Simulation summary

## AlPO4 (aluminium phosphate) (space group I-4), neutral P vacancy, 48-atom supercell at -1% (001) epitaxial strain
HSE06@PBE results
computed HOMO-LUMO gap: 3.028 eV
net magnetic moment of the simulation cell (spin only): 5 μB
largest atomic spin magnetic moment: 0.754 μB

## S6 Ti2 Zr1 (space group P-3m1)
PBE+D3(BJ) results
computed HOMO-LUMO gap: 0.000 eV

## Sn3SiGe4 (space group P3m1)
r2SCAN+rVV10 results
computed HOMO-LUMO gap: 0.000 eV

## MoSeTe (space group P-6m2), As substituting for Te, under +1% of biaxial strain in the (0001) plane, 12.5% As
rev-vdW-DF2 results
computed HOMO-LUMO gap: 0.000 eV

## B1 cadmium sulphide
LDA results
computed HOMO-LUMO gap: 0.000 eV

## InB2N3, neutral N vacancy in a sheet, 24-atom cell
HSE06@PBE results
computed HOMO-LUMO gap: 1.629 eV
net magnetic moment of the simulation cell (spin only): 1 μB
largest atomic spin magnetic moment: 0.188 μB

## 2H-tungsten disulfide (space group P6_3/mmc), substitutional As on the S site, biaxial ε∥ = +3% on (0001), doping level 1/16
mBJ results
computed HOMO-LUMO gap: 0.000 eV

## Al5 As5 Ga2 Sb2 (space group R3m), neutral Sb antisite on the Al site (site 3 of 5), cell size N_atoms = 42
PBEsol results
computed HOMO-LUMO gap: 0.149 eV

## In1 N5 Sc4 (space group R-3m), substitutional Hf on the Sc site (site 1 of 2), 25% Hf doping
PBEsol results
computed HOMO-LUMO gap: 0.000 eV

## K1 O3 Pd2 (space group R-3m), substitutional Ba on the K site, substituted fraction x = 1/8
HSEsol results
computed HOMO-LUMO gap: 1.095 eV
net magnetic moment of the simulation cell (spin only): 1 μB
largest atomic spin magnetic moment: 0.564 μB

## As1 Nb4 P5 Ta2 (space group Cm), neutral Nb antisite on the Ta site (site 2 of 2), cell size N_atoms = 36
PBE results
computed HOMO-LUMO gap: 0.025 eV

## As1 Nb2 P3 Ta2 (space group Cm), substitutional Hf on the Nb site (site 1 of 2), 25% Hf doping
r2SCAN results
computed HOMO-LUMO gap: 0.000 eV

## alpha-strontium disilicide, substitutional Ni on the Si site, substituted fraction x = 1/16
r2SCAN results
computed HOMO-LUMO gap: 0.000 eV

## Al1 As2 In2 Sb1 (space group I-4m2), -3% biaxial strain in the (001) plane, indexed on the ordered cell
PBEsol results
computed HOMO-LUMO gap: 0.000 eV

## NbP (niobium phosphide) (space group I4_1md), substitutional Se on the P site, 25% Se doping
PBEsol results
computed HOMO-LUMO gap: 0.000 eV

## Cd1 Se1 Te1 Zn1 (space group Cm), neutral Cd antisite on the Te site (site 2 of 3), cell size N_atoms = 24
PBEsol results
computed HOMO-LUMO gap: 0.000 eV

## Ge5 Si1 (space group P6_3mc), substitutional P on the Si site, substituted fraction x = 1/6
PBE results
computed HOMO-LUMO gap: 0.000 eV

## Hf3 S6 Se2 Zr1 (space group Cm), substitutional As on the S site (site 5 of 6), substituted fraction x = 1/12
PBE results
computed HOMO-LUMO gap: 0.000 eV

## Al1 In3 N4 (space group R3m)
PBE results
computed HOMO-LUMO gap: 0.031 eV

## Bi1 Ge2 Sb3 Te8 (space group P1), neutral Te vacancy (site 1 of 8), cell size N_atoms = 28
PBEsol results
computed HOMO-LUMO gap: 0.000 eV

## Ga3 In1 Se4 (space group P3m1), substitutional Sb on the Se site (site 3 of 4), 25% Sb-doped, under -1% (0001) epitaxial strain
LDA results
computed HOMO-LUMO gap: 0.000 eV

## Al1 In2 N3 (space group P3m1), substitutional O on the N site (site 1 of 6), substituted fraction x = 1/18
PBE results
computed HOMO-LUMO gap: 0.000 eV

## Al2 N1 P1 (space group R3m), substitutional S on the N site, substituted fraction x = 1/7
r2SCAN results
computed HOMO-LUMO gap: 0.000 eV

## Ga1 In2 N3 (space group P6_3mc), substitutional C on the N site (next to 1 Ga and 3 In), 16.7% C doping
PBEsol results
computed HOMO-LUMO gap: 0.000 eV

## CdI2-type tin diselenide, substitutional Bi on the Sn site, substituted fraction x = 1/9
PBE+D3(BJ) results
computed HOMO-LUMO gap: 0.000 eV

## NiGa2S4 (nickel gallium sulfide) (space group C2/m), neutral Ga self-interstitial, cell size N_atoms = 28
rev-vdW-DF2 results
remark: doubtful: the moment doesn't fit the electron count, so bands are partly filled on this k-mesh
computed HOMO-LUMO gap: 0.000 eV

## SnSi7 (space group P-4m2), neutral Si vacancy (site 3 of 4), 32-atom cell
PBE results
computed HOMO-LUMO gap: 0.000 eV

## Ag1 Ba1 Bi1 (space group P6_3/mmc), substitutional K on the Ba site, substituted fraction x = 1/8
r2SCAN+D4 results
computed HOMO-LUMO gap: 0.000 eV

## Mo3 O12 W1 (space group Pm), substitutional N on the O site (site 10 of 12), 8.33% N doping
r2SCAN+rVV10 results
computed HOMO-LUMO gap: 0.021 eV

## Ga3 In1 Te4 (space group P3m1), substitutional Cl on the Te site (site 4 of 4), 25% Cl-doped, under +2% (0001) epitaxial strain
HSE03 results
remark: doubtful: the step to a band edge, which was taken from another method's bands, may not hold here
computed HOMO-LUMO gap: 0.000 eV

## In4 S2 Se1 Te1 (space group P3m1)
PBE+D4 results
computed HOMO-LUMO gap: 0.184 eV

## Ge9Si (space group R3m), neutral Ge vacancy (site 1 of 9), 30-atom cell
PBE results
computed HOMO-LUMO gap: 0.000 eV